First-principles data

We ran PET-OMat-S (machine-learned potential) on Sn2Ag3Ni3 (space group No. 6) and found that its E_f is 0.02 eV per atom.

We ran DFT (PBE) on SnNi5Pr (space group No. 194) and found that its E_f is -0.32 eV per atom.

We ran PBE+U on V2TlSrF11 (space group No. 87) and found that its E_f is -2.99 eV per atom.

When γ-GeTe is calculated with r2SCAN meta-GGA (remark: doubtful: it includes the strain energy of another functional's geometry), the E_f is -0.01 eV per atom. In the lab, GeTe (R3m) shows a formation enthalpy of -7.8 kcal/mol, or -0.169 eV/atom (298 K).

When ZrHfSi2 (space group Pmmn) is calculated with DFT (PBEsol), the E_f is -0.59 eV per atom.

When MnCu2N2 (space group No. 164) is calculated with DFT (PBEsol), the E_f is 0.17 eV per atom.

We ran DFT (PBEsol) on MgAgP (space group Pnma) (remark: doubtful: it includes the strain energy of another functional's geometry) and found that its E_f is -0.33 eV per atom.

We ran vdW-DF-cx on W2S3Te (space group P-3m1) (P3m1 order with 5% unlike pairs) (remark: doubtful: it includes the strain energy of another functional's geometry) and found that its E_f is -0.69 eV per atom.

We ran r2SCAN meta-GGA on NbZr3O8 (space group No. 47) and found that its E_f is -3.44 eV per atom.

When CdPtInPb (space group F-43m) is calculated with PBE+SOC (remark: doubtful: it includes the strain energy of another functional's geometry), the E_f is 0.11 eV per atom.

When Mg3Cu3As4 (space group P-43m) is calculated with DFT (PBE), the E_f is -0.13 eV per atom.

When ordered Sn0.4Ge0.3Si0.3 (space group No. 160) is calculated with revTPSS (remark: doubtful: it includes the strain energy of another functional's geometry), the E_f is 0.13 eV per atom.

We ran DFT-LDA on HfGeSi (space group F222) (remark: doubtful: it includes the strain energy of another functional's geometry) and found that its E_f is -0.56 eV per atom.

When AlGa5N6 (space group P-6m2) is calculated with PET-OMat-S+D3(BJ) (machine-learned potential), the E_f is -0.29 eV per atom.

We ran DFT (PBEsol) on a 2D slab of TiSSe and found that its E_f is -1.11 eV per atom.

When TaSiC2 (space group No. 186) is calculated with DFT (PBEsol), the E_f is 0.10 eV per atom.